DFT results

When the reaction [C7H5O]* + HfCp(NMe2)3 → NMe2* + [C7H5O]Hf(C5H5)(NMe2)2* (HfCp(NMe2)3 = (cyclopentadienyl)tris(dimethylamido)hafnium) at a full inhibitor layer of benzaldehyde (bound by benzaldehyde → C7H5O* + ½ H2; 2.0 per nm²) on clean (110) facet of W (1.48 nm² supercell) is calculated with r²SCAN+rVV10, the Bader partial charge on the reacting W atom in the transition-state structure is 0.26 e, the Bader partial charge on the reacting O atom in the transition-state structure is -1.21 e, the Bader partial charge on the reacting Hf atom in the transition-state structure is 2.38 e and the Bader partial charge on the reacting N atom in the transition-state structure is -1.16 e.